DFT results

When a C(Si)-Bi(Si) pair in diamond cubic Si (charge +1, atom: C with 3 Si at 1.99 Å and 1 Bi at 2.40 Å, part of the defect) is calculated with r2SCAN ΔSCF (remark: such values missed their lab check; one k-point can split like atoms by about 0.3 eV), the initial-state contribution to the C 1s core-level shift relative to substitutional C on the Si site in charge state 0 is 0.48 eV. We ran r2SCAN ΔSCF on r2SCAN+rVV10 geometries on a C atom (bonded to 3 H and O) of intact adsorbed SiMe3(OMe) on clean NiAl(110) (at a coverage of 1.08/nm²) (remark: not checked against measurements) and found that its initial-state part of the C 1s shift (relative to C bonded to 3 H and O in gaseous SiMe3(OMe), after adding the adsorbate-free surface's work function) is 1.56 eV. When a C atom (bonded to 3 H and C) of intact adsorbed acetic acid on clean TiN(100) (at a coverage of 0.86/nm²) is calculated with r2SCAN ΔSCF on r2SCAN+rVV10 geometries (remark: not checked against measurements), the C 1s XPS shift, initial-state part (ref. C bonded to 3 H and 1 C in AcOH gas, Φ of adsorbate-free surface added) is 0.19 eV. We ran r2SCAN ΔSCF on r2SCAN+rVV10 geometries on a C atom (bonded to 2 H and 2 C; one of 2 alike) of intact adsorbed (benzene)(1,3-cyclohexadiene)ruthenium on Ru(0001)-(2×2) with 0.25 ML of O in hcp sites (at a coverage of 0.99/nm²) (remark: not checked against measurements) and found that its initial-state part of the C 1s shift (relative to C bonded to 2 H and 2 C in gaseous Ru(C6H6)(chd), after adding the adsorbate-free surface's work function) is 1.25 eV. When a C atom (bonded to 3 H and C; one of 2 alike) of intact adsorbed SiMe3(NEt2) on clean Mo(110) surface (at a coverage of 0.89/nm²) is calculated with r2SCAN ΔSCF on r2SCAN+rVV10 geometries (remark: not checked against measurements), the initial-state part of the C 1s shift (relative to C bonded to 3 H and C in gaseous SiMe3(NEt2), after adding the adsorbate-free surface's work function) is 1.78 eV. We ran r2SCAN ΔSCF on r2SCAN+rVV10 geometries on a C atom (in C4F5; bonded to 2 F and C) of reacted hexafluorobutadiene (split into C4F5 (on Hf and O) and F (on Hf)) on clean m-HfO2(-111) (at a coverage of 0.76/nm²) (remark: not checked against measurements; other products may be lower) and found that its C 1s chemical shift in the initial-state approximation, referenced to carbon bonded to 2 F and one C in the free C4F6 molecule is 0.50 eV. We ran r2SCAN ΔSCF on C on O's site next to F on O's site in β-Ga2O3 (C2/m) (charge -1, on the O site with 4 Ga at 1.87 to 2.07 Å and the O site with 3 Ga at 1.84 to 1.94 Å, atom: C with 4 Ga at 1.89 to 1.94 Å, part of the defect) (remark: such values missed their lab check) and found that its initial-state C 1s binding-energy shift with respect to the C interstitial with charge +4 is -10.05 eV. We ran r2SCAN ΔSCF on r2SCAN+rVV10 geometries on a C atom (bonded to 2 H and 2 C; 4.1 Å above the adsorbate-free surface's top heavy atom) of intact adsorbed Ru(EtCp)2 on Ir(111) slab with a p(2×2) array of O adatoms in threefold fcc positions (¼ monolayer) (at a coverage of 0.98/nm²) (remark: not checked against measurements; partly dissociated, with a bond stretched by over 18%) and found that its initial-state part of the C 1s shift (relative to C bonded to 2 H and 2 C in gaseous Ru(EtCp)2, after adding the adsorbate-free surface's work function) is 2.00 eV. When a C atom (in CO2; bonded to 2 O, and to O of the surface) of reacted CO2 (inserted into a surface Si-O bond) on dehydrated amorphous SiO2 surface exposing strained silicon atoms and bearing 1.4 free OH groups per square nanometer (at a coverage of 0.69/nm²) is calculated with r2SCAN ΔSCF on r2SCAN+rVV10 geometries (remark: not checked against measurements; one small patch, and a learned potential made the glass; the surface is metastable, as it has a lower form; other products may be lower), the initial-state component of the C 1s binding energy shift with respect to C coordinated by 2 O atoms in gaseous CO2 is 0.76 eV. We ran r2SCAN ΔSCF on r2SCAN+rVV10 geometries on a C atom (bonded to 2 H, N and C) of intact adsorbed BuNH2 on clean Cu(111) surface (at a coverage of 1.14/nm²) (remark: not checked against measurements) and found that its initial-state part of the C 1s shift (relative to C bonded to 2 H, N and C in gaseous BuNH2, after adding the adsorbate-free surface's work function) is 1.74 eV. When a C atom (bonded to 3 H and C) of intact adsorbed BuOH on clean W(110) surface (at a coverage of 0.88/nm²) is calculated with r2SCAN ΔSCF on r2SCAN+rVV10 geometries (remark: not checked against measurements), the initial-state part of the C 1s shift (relative to C bonded to 3 H and C in gaseous BuOH, after adding the adsorbate-free surface's work function) is 1.22 eV. We ran r2SCAN ΔSCF on r2SCAN+rVV10 geometries on a C atom (in CHO2; bonded to H and 2 O) of reacted HCOOH (split into CHO2 (on Zr) and H (on O)) on hydroxylated monoclinic ZrO2(-111) surface (4.5 bridging OH/nm²) (at a coverage of 0.75/nm²) (remark: not checked against measurements; other products may be lower) and found that its initial-state part of the C 1s shift (relative to C bonded to H and 2 O in gaseous HCOOH) is 0.12 eV.